Simulation summary

ScRhAu<sub>2</sub> (P4/mmm, no. 123)
functional: DFT-LDA
D(E) averaged from about 0.2 eV below to about 0.2 eV above E<sub>F</sub>: 0.165 states/eV per atom